## Mg3Sc4Cu(110) surface [No. 123], t_film = 4.6 Å
HSE06 results
remark: doubtful: it includes the strain energy of another functional's geometry
γ_surf: 1.10 J m-2

## SnSTe [Imma], (110) surface, 8.3 Å film
r2SCAN results
remark: doubtful: this method may have relaxed the cell to another structure than the given one
γ_surf: 0.21 J m-2

## RhCo [I41/amd], (101) surface, 13.0 Å film
BLYP results
remark: doubtful: it includes the strain energy of another functional's geometry
γ_surf: 1.85 J m-2

## Au3O4(001) surface [No. 14], t_film = 8.1 Å
SevenNet-l3i5 (machine-learned potential) results
γ_surf: 0.69 J m-2

## PtNi8(100) surface [No. 139], t_film = 15.0 Å
MEAM (force field) results
γ_surf: 1.88 J m-2

## CuSn4 [P4/nbm], (100) surface, 9.4 Å film
r2SCAN results
γ_surf: 0.52 J m-2

## Y4Ge2N(001) surface [No. 139], t_film = 22.6 Å
r2SCAN results
γ_surf: 0.89 J m-2

## MnPd4 [I4/m], (110) surface, 4.3 Å film
PBEsol results
remark: not the ground state
γ_surf: 2.09 J m-2